YInN2 (space group P4/mmm) was studied in GGA-PBE, where its density of states within about 0.4 eV of the Fermi level equals 0.051 states/eV per atom.

Within GGA-PBE, a Ga dopant on a Si site in MnP-type palladium monosilicide (12.5% Ga doping) is found to have a density of states within about 0.4 eV of the Fermi level of 0.268 states/eV per atom.